cubic scandia [Ia-3], fluorine–zirconium complex (F_O–Zr_Sc), charge-state-specific ground-state geometry
functional: DD-r2SCAN
remark: not checked against measurements
transition level above valence band (+1/0): 5.46 eV
pressure coefficient of the transition level's height above the valence band (+1/0): 13 meV/GPa
pressure coefficient of the transition level's depth below the conduction band (+1/0): -4 meV/GPa

α-Ga2O3 [R-3c], Co on Ga's site
functional: HSE
remark: less sure for a partly filled d or f shell; the host's gap may be too narrow; this method missed its lab check
transition level above valence band (+1/0): 1.16 eV
transition level below conduction band (+1/0): 3.47 eV
transition level above valence band (0/-1): 2.55 eV
transition level below conduction band (0/-1): 2.08 eV

sinoite (disilicon dinitride oxide), boron-for-oxygen substitution (B_O)
functional: HSE
remark: the host's gap may be too narrow
transition level above valence band (-1/-2): 5.21 eV
transition level below conduction band (-1/-2): 1.39 eV
transition level above valence band (-2/-3): 6.04 eV
transition level below conduction band (-2/-3): 0.55 eV

MgAl2O4 spinel [Fd-3m], K on Al's site
functional: r2SCAN with HSE06 band edges + a polaron self-interaction correction
remark: the host's gap may be too narrow
transition level above valence band (-1/-2): 2.78 eV
transition level below conduction band (-1/-2): 4.40 eV

bixbyite indium(III) oxide [Ia-3], magnesium–nitrogen complex (Mg_In–N_O), charge-state-specific ground-state geometry
functional: r²SCAN
remark: the pair may not be bound; its two charges lie on unlike sites or axes; not checked against measurements
transition level above valence band (+1/-1): 1.51 eV
pressure coefficient of the transition level's height above the valence band (+1/-1): -3 meV/GPa
pressure coefficient of the transition level's depth below the conduction band (+1/-1): 37 meV/GPa

rhombohedral bismuth(III) selenide, phosphorus interstitial defect (P_i)
functional: r2SCAN+rVV10 with HSE06 band edges
remark: a lower state may be missing; spin-orbit coupling matters here, and is left out; a charge may not be stable; an unsure finite-size correction; this method missed its lab check
transition level above valence band (+5/+3): 0.12 eV
transition level below conduction band (+5/+3): 0.68 eV

added Ag atom in a-SiCN:H (H content 39 at.%), averaged over the lowest-energy site in each cell
functional: DD-PBE0 on r2SCAN geometries
remark: not checked against measurements; the glass is a bond-switching model
transition level above valence band (+1/-1): 3.09 eV

silicon (Si), selenium–tin complex (Se_Si–Sn_Si), total spin moment of 0 μB in the +2 charge state and 1 μB in the +1 charge state
functional: r²SCAN
remark: this method missed its lab check
transition level above valence band (+2/+1): 0.28 eV
transition level below conduction band (+2/+1): 0.49 eV

PZT 50/50 (Pb2ZrTiO6) [R3m], phosphorus-for-oxygen substitution (P_O), 9b site bonded to 1 Zr, 1 Ti and 1 Pb, average bond length 2.19 Å
functional: HSE
remark: an unsure finite-size correction; the host's gap is unsure; not checked against measurements
transition level above valence band (+7/+3): 2.35 eV
transition level below conduction band (+7/+3): 1.56 eV

wurtzite cadmium selenide, iridium-for-cadmium substitution (Ir_Cd)
functional: HSE
remark: spin-orbit coupling matters here, and is left out; less sure for a partly filled d or f shell
transition level above valence band (+1/0): 0.67 eV
transition level below conduction band (+1/0): 0.91 eV

Nb on Mo's site beside O on Te's site in free-standing monolayer 2H-MoTe2
functional: HSE
remark: the carrier is lower when delocalised; such values missed their lab check
transition level above valence band (+1/0): -0.24 eV
transition level below conduction band (+1/0): 1.81 eV
transition level relative to the vacuum level (+1/0): -5.45 eV

hexagonal germania, palladium interstitial defect (Pd_i)
functional: DD-RSH-CAM
remark: a lower state may be missing; less sure for a partly filled d or f shell; a charge may not be stable; the host's gap may be too wide; this method missed its lab check
transition level above valence band (+1/0): 6.59 eV
transition level below conduction band (+1/0): 1.79 eV
transition level above valence band (0/-1): 6.75 eV
transition level below conduction band (0/-1): 1.63 eV